Calculations on the reaction [C6H5N]H* + Hf(NMe2)4 → [C6H5N]Hf(NMe2)3* + HNMe2 (Hf(NMe2)4 = tetrakis(dimethylamido)hafnium) at a full inhibitor layer of aniline (bound by aniline → C6H6N* + H*; 1.7 per nm²), less one molecule per cell, on bare amorphous HfO₂ surface (simulation cell cross-section 1.19 nm²) with HSE06-D3(BJ)//r2SCAN+rVV10 (remark: not checked against measurements; one patch of a glass that a learned potential made; the reference layer relaxed to a lower form) yield a ΔE‡ relative to the separated reactants of -1.95 eV, an ETS − EIS, with the adsorbed state as initial state (IS) of 1.38 eV, a reaction energy before product desorption, relative to the separated reactants of -2.78 eV and a ΔE, separated reactants → separated products of -2.17 eV.
Calculations on hydridodimethylaluminium adsorbed on a full inhibitor layer of butanethiol (bound by BuSH → C4H9S* + ½ H2; 5.6 per nm²) on clean (100) surface of TiN (simulation cell cross-section 1.78 nm²) with rev-vdW-DF2//r2SCAN+rVV10 (remark: not checked against measurements; its electronic state is in doubt; the reference layer relaxed to a lower form) yield a ΔE_ads for the molecularly adsorbed state (negative = stable) of -0.32 eV.
Calculations on the reaction [C5H4N]* + Ru(tmm)(CO)3 → [C5H4N]Ru(tmm)(CO)2* + CO (Ru(tmm)(CO)3 = tricarbonyl(trimethylenemethane)ruthenium) at a full inhibitor layer of pyridine (bound by pyridine → C5H4N* + ½ H2; 4.7 per nm²) on clean (110) surface of tungsten (cell footprint 1.48 nm², gas pressure set to 10 Pa) with transition-state theory on optB88-vdW//r2SCAN+rVV10 (remark: not checked against measurements; from a constrained structure, not a true saddle; other bonds change too; with estimated vibrations) yield a log k (base 10, k in s⁻¹) for the surface reaction from the adsorbed state at 250 °C of -19.1.
Calculations on the reaction Hf(MeCp)2Me2 → Hf(MeCp)Me2* + MeCp* (Hf(MeCp)2Me2 = dimethylbis(methylcyclopentadienyl)hafnium) at a full inhibitor layer of aniline (bound by aniline → C6H6N* + ½ H2; 1.9 per nm²), less one molecule per cell, on clean (0001) surface of ruthenium (cell footprint 1.57 nm², gas pressure set to 10 Pa) with transition-state theory on rev-vdW-DF2//r2SCAN+rVV10 (remark: not checked against measurements; from a constrained structure, not a true saddle; other bonds change too; the product can fall back, so it assumes a further step that takes 1 s; with estimated vibrations) yield a log10 of the net turnover frequency in s⁻¹ at 150 °C, neglecting competing reactions of 2.1, a log10 of the net turnover frequency in s⁻¹ at 250 °C, neglecting competing reactions of 1.9 and a log10 of the net turnover frequency in s⁻¹ at 350 °C, neglecting competing reactions of 1.4.
With transition-state theory on r2SCAN+rVV10, we obtain for the reaction O-H* + CCTBA → O-Co2(CO)6(C6H10·H)* (CCTBA = dicobalt hexacarbonyl tert-butylacetylene) at a full inhibitor layer of (dimethylamino)trimethylsilane (bound by SiMe3(NMe2) + H* → SiC3H9* + C2H7N; 2.8 per nm²) on amorphous SiO₂ with 4.1 OH/nm² (cell footprint 1.45 nm², gas pressure set to 10 Pa) (remark: not checked against measurements; a structure isn't fully relaxed; from a constrained structure, not a true saddle; one patch of a glass that a learned potential made; other bonds change too; the slab has a lower form; with estimated vibrations) a log10 A (s⁻¹), reaction from the adsorbed state, 250 °C of 11.8 and a log k (base 10, k in s⁻¹) for the surface reaction from the adsorbed state at 250 °C of -28.9.